{"formula": "gaseous WF3Cl", "case": "name: chlorotrifluorotungsten", "xc": "ωB97M-V//ωB97X-D3(BJ)", "remark": "not checked against measurements; spin-contaminated", "vertical electron detachment energy of the anion [eV]": 2.72}
{"formula": "gaseous Al(Me-amd)", "case": "name: (N,N'-dimethylacetamidinato)aluminium", "xc": "ωB97M-V//ωB97X-D3(BJ)", "remark": "not checked against measurements; the ion is at best metastable", "vertical electron detachment energy of the anion [eV]": 0.30}